| Compound | Space group | Case | Functional | Remark | Isotropic ²⁹Si hyperfine parameter A_iso [MHz] | Axial component b of the ²⁹Si hyperfine tensor (A∥ = a + 2b) [MHz] |
|---|---|---|---|---|---|---|
| α-quartz SiO2 | P3221 | interstitial N, charge 0, spin 1/2, about C1 symmetry, nucleus: Si with 3 O at 1.60 Å and 1 N at 1.74 Å, 2.56 Å from the atom with the most spin | DD-PBE0 on HSE06 geometries | the isotropic part lacks core polarization | 22.4 | 0.73 |
| diamond cubic Si | Fd-3m | interstitial Fe next to interstitial H, charge 0, spin 3/2, about Cs symmetry, nucleus: Si with 4 Si at 2.36 to 2.39 Å and 1 Fe at 2.88 Å, 2.88 Å from the atom with the most spin, mean of 2 alike | HSE06 | the isotropic part lacks core polarization | -8.78 | -0.50 |